Computed values

When AlNS<sub>2</sub>Cl<sub>4</sub> in Pnma, orthorhombic is calculated with r²SCAN+rVV10, the electron mass parallel to the b-axis is 3.8 m₀, the electron effective mass along c is 15 m₀ and the m<sub>e</sub>* along a is 21 m₀.
When MgCdSe2 in Pmn21 is calculated with r²SCAN+rVV10, the electron mass parallel to the b-axis is 0.13 m₀, the m<sub>e</sub>* along a is 0.17 m₀ and the electron effective mass along c is 0.18 m₀.
We ran r²SCAN+rVV10 on AuMnRbS<sub>2</sub> in Cmme, orthorhombic and found that its m<sub>e</sub>* along a is 0.62 m₀, its electron effective mass along c is 0.62 m₀ and its electron mass parallel to the b-axis is 0.67 m₀.
We ran r²SCAN+rVV10 on USc<sub>3</sub>Tl<sub>3</sub>Se<sub>8</sub> in R-3m, rhombohedral and found that its electron mass m* in the basal (ab) plane is 4.8 m₀.